Compound  Space group  System  Theory  Remark  Reduction in lattice thermal conductivity at 300 K [%]  Extra thermal resistivity at T = 300 K [m K/kW]
wurtzite AlN  P63mc  interstitial Fe, charge +1, 3 unpaired electrons, no free-carrier scattering, 1e20 defects/cm³, averaged over directions  r2SCAN + T-matrix and Boltzmann transport  this method missed its lab check on dopants that give free carriers; the defect's scattering is probably a little low; leaves out scattering by the defect's spin or reorientation  57  3.9
3C-SiC  F-43m  Cd on C's site, charge +4, no free-carrier scattering, 1e20 defects/cm³  HSE06 (partly with r2SCAN force constants) + T-matrix and Boltzmann transport  the same calculation in r2SCAN missed its lab check on dopants that give free carriers; the defect's scattering is probably a little low; from a small supercell, whose images affect the defect strongly; rough, as an atom is too loosely held to be harmonic  66  3.7
ZnInGaO$_4$  #160  Ga-site Zr (ZrGa), ordered model, charge +1, no free-carrier scattering, 1e20 defects/cm³, averaged over directions  r2SCAN + T-matrix and Boltzmann transport  this method missed its lab check on dopants that give free carriers; the defect's scattering is probably a little low; the real, disordered material conducts heat much less well; probably a little high, from the phonon mesh  5.3  2.3
corundum (Al$_2$O$_3$)  -  H interstitial defect (H$_{\mathrm{i}}$), charge +1, no free-carrier scattering, 1e20 defects/cm³, averaged over directions  PBEsol (partly with r2SCAN force constants) + T-matrix and Boltzmann transport  the same calculation in r2SCAN missed its lab check on dopants that give free carriers; the defect's scattering is probably a little low  7.7  2.3
wurtzite ZnO  P63mc  Cd on Zn's site, neutral, 1e20 defects/cm³, averaged over directions  HSE06 (partly with r2SCAN force constants) + T-matrix and Boltzmann transport  the same calculation in r2SCAN missed its lab check  29  7.4
hexagonal InN  -  In vacancy, charge -3, no free-carrier scattering, 1e20 defects/cm³, averaged over directions  PBEsol (partly with r2SCAN force constants) + T-matrix and Boltzmann transport  the same calculation in r2SCAN missed its lab check on dopants that give free carriers; the defect's scattering is probably a little low; the host's gap nearly or wholly closes in this functional; a lower structure may have been missed; this charge state may not be the stable one  72  23
β-Ga$_2$O$_3$  #12  Ga-site Cr (CrGa), octahedral Ga site, neutral, 3 unpaired electrons, 1e20 defects/cm³, averaged over directions  PBEsol (partly with r2SCAN force constants) + T-matrix and Boltzmann transport  the same calculation in r2SCAN missed its lab check; leaves out scattering by the defect's spin or reorientation; probably a little high, from the phonon mesh  2.6  1.6
C  Fd-3m  I on C's site, charge +1, no free-carrier scattering, 1e20 defects/cm³  HSE06 (partly with r2SCAN force constants) + T-matrix and Boltzmann transport  the same calculation in r2SCAN missed its lab check on dopants that give free carriers; from a small supercell, whose images affect the defect strongly; the force constants are rough  86  2.3